r²SCAN+rVV10 gives a surface O atom (bonded to Si, and to Zr of the adsorbate; 0.1 Å above the adsorbate-free surface's top heavy atom) beside reacted ZrCp(NMe2)3 (turned into C11H24N3Zr (with H from the slab, on O)) on α-cristobalite SiO2(101) surface with 4.9 single silanol groups per nm² (coverage 0.61 per nm²) (remark: other products may be lower) an O-Si bond distance of 1.59 Å and a substrate–adsorbate bond distance d(O–Zr) of 2.06 Å.